Simulation summary

Compound & Case & Method & Remark & E$_{TS}$ − E(separately adsorbed products) [eV] & Transition-state energy referenced to the vapour-phase reactant [eV] \\
\hline
the reaction Si2H6* → 2 SiH3* on Mo(110) precovered with 8.9 Cl per nm² & 1.12 nm² cell & RPBE//rev-vdW-DF2 & the layer rearranges into a higher form than its reference, and a lower one may exist; only an estimate, as no saddle converged & 0.47 & 2.71 \\